DFT results

Task: estimate the PBE0-D3(BJ)//ωB97X-D3(BJ) result for an intermediate in the gas-phase ligand metathesis Pt(CH2CHCH2)2 + SiCl(CH3)3 → Pt(CH2CHCH2)Cl + Si(CH2CHCH2)(CH3)3 (S = 0, its only reacting bonds being the original Pt–C and the newly formed Pt–Cl) (remark: not checked against measurements).
Answer: enthalpy at 298 K relative to the separated reactants 43.7 kJ/mol

Q: What does PW6B95-D3(BJ)//ωB97X-D3(BJ) give for an intermediate of the gas-phase ligand exchange IrCl(CO)3 + Si2H6 → IrH(CO)3 + SiH3SiH2Cl (singlet, whose only reacting bonds are the old Ir-Cl and the new Ir-H) (remark: not checked against measurements)?
A: The enthalpy at 298 K relative to the separated reactants is -48.1 kJ/mol.

Task: estimate the r2SCAN-D4//ωB97X-D3(BJ) result for the post-reactive complex for Ta(CH3O)5 + Si2H6 → Ta(CH3O)4(SiH3) + SiH3OCH3 (silylation, gas phase) (multiplicity = 1) (remark: not checked against measurements).
Answer: enthalpy at 298 K relative to the separated reactants 6.3 kJ/mol

Q: What does PW6B95-D3(BJ)//ωB97X-D3(BJ) give for the product complex (PC) for the abstraction TaBr5(g) + GeH3(g) → TaBr4(g) + GeH3Br(g) (multiplicity: doublet) (remark: not checked against measurements; strong spin-orbit coupling is left out)?
A: The enthalpy at 298 K relative to the separated reactants is -103.6 kJ/mol.

Task: estimate the ωB97M-V//ωB97X-D3(BJ) result for an intermediate in the gas-phase ligand metathesis InF3 + SnCl4 → InClF2 + SnCl3F (singlet spin state, old bonds retained alongside the new) (remark: not checked against measurements).
Answer: enthalpy at 298 K relative to the separated reactants -91.4 kJ/mol

Task: estimate the PBE0-D3(BJ)//ωB97X-D3(BJ) result for the reactant complex of the gas-phase ligand exchange InHF2 + AlH3 → InH2F + AlH2F (singlet) (remark: not checked against measurements).
Answer: enthalpy at 298 K relative to the separated reactants -75.8 kJ/mol

Q: What does PW6B95-D3(BJ)//ωB97X-D3(BJ) give for the reactant complex of the gas-phase protolysis NbH3Cp2 + HCOOH → NbH2(HCOO)Cp2 + H2 (multiplicity = 1) (remark: not checked against measurements)?
A: The enthalpy at 298 K relative to the separated reactants is -36.7 kJ/mol.

Q: What does r2SCAN-D4//ωB97X-D3(BJ) give for the reactant complex of the gas-phase protolysis Hf(N(CH3)2)3Cp + N2H4 → Hf(N(CH3)2)2(NH2NH)Cp + HN(CH3)2 (multiplicity = 1) (remark: not checked against measurements)?
A: The enthalpy at 298 K relative to the separated reactants is -39.6 kJ/mol.

Q: What does PBE0-D3(BJ)//ωB97X-D3(BJ) give for the initial complex formed by GaF3 and SiHCl3 en route to Ga(SiCl3)F2 and HF via gas-phase silylation (multiplicity = 1) (remark: not checked against measurements)?
A: The enthalpy at 298 K relative to the separated reactants is -43.8 kJ/mol.

Q: What does PBE0-D3(BJ)//ωB97X-D3(BJ) give for an intermediate of the gas-phase ligand exchange Cu(hfac)(vtms) + BH3 → CuH(vtms) + BH2OC(CF3)(CHC(CF3)(O)) (singlet, with both the old and the new bonds; hfac: hexafluoroacetylacetonate, vtms: vinyltrimethylsilane, SiC5H12) (remark: not checked against measurements)?
A: The enthalpy at 298 K relative to the separated reactants is -92.8 kJ/mol.

Task: estimate the ωB97M-V//ωB97X-D3(BJ) result for the reactant complex of the gas-phase ligand exchange Nb((CH3)3CN)(N(CH3)2)3 + AlH(CH3)2 → NbH((CH3)3CN)(N(CH3)2)2 + Al(N(CH3)2)(CH3)2 (multiplicity = 1) (remark: not checked against measurements).
Answer: enthalpy at 298 K relative to the separated reactants -142.7 kJ/mol

Task: estimate the r2SCAN-D4//ωB97X-D3(BJ) result for the post-reactive complex for Al(CH3)2Cl + Si2Cl6 → Al(SiCl3)(CH3)2 + SiCl4 (silylation, gas phase) (multiplicity = 1) (remark: not checked against measurements).
Answer: enthalpy at 298 K relative to the separated reactants 41.5 kJ/mol

Task: estimate the PW6B95-D3(BJ)//ωB97X-D3(BJ) result for the reactant complex of the gas-phase ligand exchange Co(tmeda)Cl2 + AlH(CH3)2 → CoH(tmeda)Cl + Al(CH3)2Cl (quartet; tmeda: tetramethylethylenediamine) (remark: not checked against measurements).
Answer: enthalpy at 298 K relative to the separated reactants -91.9 kJ/mol

Q: What does r2SCAN-D4//ωB97X-D3(BJ) give for the product complex of the gas-phase ligand exchange GeH4 + Al(N(CH3)2)3 → GeH3N(CH3)2 + AlH(N(CH3)2)2 (multiplicity = 1) (remark: not checked against measurements)?
A: The enthalpy at 298 K relative to the separated reactants is -22.6 kJ/mol.

Task: estimate the r2SCAN-D4//ωB97X-D3(BJ) result for the prereaction complex for the ligand exchange NiHCl(g) + AlH3(g) → NiH2(g) + AlH2Cl(g) (in the S = 1 spin state) (remark: not checked against measurements).
Answer: enthalpy at 298 K relative to the separated reactants -184.9 kJ/mol

Task: estimate the ωB97M-V//ωB97X-D3(BJ) result for the product-side complex of the gas-phase protolysis Nb(N(CH3)2)5 + N2H4 = Nb(N(CH3)2)4(NH2NH) + HN(CH3)2 (multiplicity = 1) (remark: not checked against measurements).
Answer: enthalpy at 298 K relative to the separated reactants -48.6 kJ/mol

Task: estimate the ωB97M-V//ωB97X-D3(BJ) (ωB97X-V for some structures) result for the reactant complex of the gas-phase protolysis Ni(tmeda)Cl2 + HN(CH3)2 → Ni(N(CH3)2)(tmeda)Cl + HCl (triplet; tmeda: tetramethylethylenediamine) (remark: not checked against measurements).
Answer: enthalpy at 298 K relative to the separated reactants -79.7 kJ/mol

Task: estimate the ωB97M-V//ωB97X-D3(BJ) result for the reactant complex of the gas-phase abstraction W((CH3)3CN)2(N(CH3)2)2 + OH → W(CH3C(CH2)(CH3)N)((CH3)3CN)(N(CH3)2)2 + H2O (multiplicity: doublet) (remark: not checked against measurements).
Answer: enthalpy at 298 K relative to the separated reactants -164.7 kJ/mol

Q: What does PW6B95-D3(BJ)//ωB97X-D3(BJ) give for the gas-phase Al(N(CH3)2)3···Br reactant complex of the abstraction giving Al(CH3NCH2)(N(CH3)2)2 + HBr (multiplicity: doublet) (remark: not checked against measurements)?
A: The enthalpy at 298 K relative to the separated reactants is -213.4 kJ/mol.

Task: estimate the PW6B95-D3(BJ)//ωB97X-D3(BJ) result for the reactant complex of the gas-phase protolysis WHCp2F + HF → WCp2F2 + H2 (multiplicity = 1) (remark: not checked against measurements).
Answer: enthalpy at 298 K relative to the separated reactants -58.3 kJ/mol

Q: What does ωB97M-V//ωB97X-D3(BJ) give for the reactant complex of the gas-phase ligand exchange HfCl4 + In(CH3)3 → Hf(CH3)Cl3 + In(CH3)2Cl (singlet) (remark: not checked against measurements)?
A: The enthalpy at 298 K relative to the separated reactants is -33.9 kJ/mol.

Task: estimate the PBE0-D3(BJ)//ωB97X-D3(BJ) result for the reactant-side complex (gas-phase protolysis, Ti(OH)3Br + H2O → Ti(OH)4 + HBr) (multiplicity = 1) (remark: not checked against measurements).
Answer: enthalpy at 298 K relative to the separated reactants -35.2 kJ/mol

Task: estimate the PW6B95-D3(BJ)//ωB97X-D3(BJ) result for the product complex of the gas-phase ligand exchange In(CH3)3 + Al(N(CH3)2)3 → In(N(CH3)2)(CH3)2 + Al(N(CH3)2)2(CH3) (singlet) (remark: not checked against measurements).
Answer: enthalpy at 298 K relative to the separated reactants -173.9 kJ/mol

Q: What does PW6B95-D3(BJ)//ωB97X-D3(BJ) give for the reactant complex of the gas-phase ligand exchange GaF3 + SiH2I2 → GaF2I + SiH2FI (singlet) (remark: not checked against measurements)?
A: The enthalpy at 298 K relative to the separated reactants is -62.0 kJ/mol.